Calculated properties

formula  symmetry  system  functional  remark  result
RbLi2BiCl6  R-3, No. 148  substitutional lead on the bismuth site (Pb_Bi), 1 in 4  LDA  -  cell spin magnetic moment 0.955 Bohr magnetons; largest on-site spin moment 0.183 Bohr magnetons
fct FePt  -  substitutional gallium on the iron site (Ga_Fe), 1 in 16  r2SCAN  doubtful  cell spin magnetic moment 53.67 Bohr magnetons